Within r2SCAN with HSE06 band edges, S vacancy in BaAl4S7 (space group Pmn21) (site 2a at 0 0.86 0.52, in the growth that favours it most) (remark: further charges may be stable) is found to have a formation energy with Fermi level at valence band top (charge +2) of -2.18 eV, a formation energy with Fermi level at valence band top (charge +1) of -0.17 eV and a formation energy with Fermi level at valence band top (charge 0) of 1.19 eV.